DFT results

We ran r2SCAN-D4//ωB97X-D3(BJ) on the LaCl(NiPr2)⁺ + Cl + 2e⁻ channel in electron ionization of gaseous LaCl2(NiPr2) (remark: not checked against measurements) and found that its thermodynamic threshold energy at 0 K is 10.18 eV.
When an unsupported 2-cation-layer ZrO2 (001) slab cleaved from the tetragonal P42/nmc phase (indexed on a 3.6 × 3.6 × 5.2 Å cell, with 2 H2O taken up on each face per 26 Å² cell) is calculated with r2SCAN+rVV10 (remark: the same calculation in HSE06 missed its lab check; it may have no barrier to the lower form; sensitive to the arrangement of H; only metastable; the k-mesh can miss a band edge), the ionization energy (IE) from the bulk VBM to the higher of the two faces' vacuum levels is 6.13 eV and the IE from the bulk valence band edge (lower-E_vac face) is 5.51 eV.
We ran DD-PBE0 on HSE06 geometries on a Hg-for-Si substitution (HgSi) in α-quartz SiO2 (#154) (charge -1, spin 1/2, about C2 symmetry, nucleus: Si with 4 O at 1.59 to 1.63 Å, 3.21 Å from the atom with the most spin, mean of 2 alike) and found that its Voronoi spin population of the atom is 0.000 electrons.
When the etch step COF2(g) → COF (on 1 Mg and 1 O) + F (on 2 Mg), with the surface's Mg-O parted (COF2 breaking its C-F bond) on bare MgO(100) (1.41 nm² cell) is calculated with r2SCAN+rVV10 (remark: the saddle covers only a later part of the step; the saddle may be that of another motion; charges from the smooth valence density), the total Bader charge Q of the gas-derived atoms in the TS structure is -0.42 e.
When Mg-Zr co-doped h-BN-like AlN (16.7% Mg, 16.7% Zr of cation sites), constrained to be planar (clamped to the wurtzite phase's (0001) plane at -2% biaxial strain, one quasi-random Al32Mg8Zr8N48 cell) is calculated with r2SCAN+rVV10, the effective coordination number around N is 3.3 and the mean bond length of nitrogen atoms is 1.848 Å.
We ran ωB97M-V/SMD//B3LYP-D4 on the third intermediate in the aqueous cleavage of the Si-O bond of SiF3-OAl(OH)3⁻ (a cluster model of a silicate of Al) by HF with H3O⁺ (3 further explicit waters, etchant at 1 mol/L, its parts already together, associative path; at this point: adduct) and found that its WBI of the Si–O bond to the leaving group is 0.48, its charge of the central Si in Knizia's intrinsic atomic orbital scheme is 1.99 e and its intrinsic atomic orbital (IAO) charge of the departing oxygen is -0.85 e.
When initially bare monoclinic HfO2(-111), after adsorbing 3.1 HCl per nm² (1.31 nm² cell) is calculated with HSE06//r2SCAN+rVV10 (remark: a rebuilt layer, which a real surface needn't reach), the vacuum-level shift ΔE_vac from the unmodified surface, with the slab-interior potential as reference is 0.29 eV.
We ran HSE06 hybrid DFT on a N–Mg defect pair (NO–MgIn) in bixbyite In2O3 (charge +1, spin 1/2, on the In site with 6 O at a mean 2.19 Å, about C1 symmetry, nucleus: In with 5 O at 2.12 to 2.24 Å and 1 N at 2.29 Å, 2.29 Å from the atom with the most spin) (remark: the sign means little, as η is near 1) and found that its indium-115 quadrupole coupling constant eQV_zz/h is 110 MHz and its asymmetry parameter of the electric-field-gradient (EFG) tensor is 0.99.
We ran HSE06 hybrid DFT on a vacancy–W defect pair (VZr–WHf) in ordered Hf0.5Zr0.5O2 (#7) (polar orthorhombic phase, Hf and Zr in alternate (001) planes, charge -1, spin 1/2, about C1 symmetry, nucleus: Zr with 7 O at 2.04 to 2.31 Å, 3.22 Å from the atom with the most spin) (remark: this charge is never the stable one; the sign means little, as η is near 1) and found that its ⁹¹Zr quadrupole coupling constant C_Q is 15.8 MHz and its asymmetry parameter of the electric-field-gradient (EFG) tensor is 0.95.
We ran rev-vdW-DF2 on the band of the bend of SiH bonded to three Si (8 modes per cell) at the reacting site after the step Si-H* + MoOCl4 → Si-MoOCl3* + HCl on Si(100)-(2×1), with one H on each dimer atom (1.2 nm² cell) (remark: the product may have lower forms) and found that its intensity-weighted band centre (harmonic) is 597 cm-1.
We ran optB88-vdW//rev-vdW-DF2 on N2H4(ads) → NH2NH(ads) + H(ads) on Mo(321) at an I precoverage of 6.3 nm⁻² (1.11 nm² cell) (remark: not checked against measurements) and found that its ΔE_rxn (species adsorbed separately) is -0.67 eV.
When an In atom (neighbours O at 2.12, 2.15, 2.15 and 2.30 Å; H at 1.82 Å; nearest metal Zn at 3.04 Å; 1.82 Å from the defect) at interstitial H (charge -1; as H on metal; nearest metals In at 1.8 Å, Ga at 1.9 Å, In at 2.5 Å, Zn at 2.6 Å and In at 3.2 Å) in amorphous In-Ga-Zn-O (In:Ga:Zn = 2:3:1) is calculated with HSE06 on r2SCAN geometries (remark: such values missed their lab check, which had only other elements; a learned potential made the glass; usually not the lowest form at this charge), the ¹¹⁵In nuclear quadrupole coupling constant (C_Q) is 275 MHz and the EFG tensor asymmetry is 0.37.